Simulation summary

Compound, Symmetry, System, Theory, Remark, Isotropic ¹⁷⁵Lu hyperfine coupling a [MHz], Axial ¹⁷⁵Lu hyperfine coupling b (A∥ = a + 2b) [MHz]
monoclinic hafnium oxide, P2_1/c, "Hf-site Lu paired with Cu at an interstitial site, charge +1, spin 1/2, about C1 symmetry, nucleus: Lu with 7 O at 2.14 to 2.32 Å, part of the defect, 2.99 Å from the atom with the most spin", r²SCAN on HSE06 geometries, the isotropic part lacks core polarization, -9.34, 0.42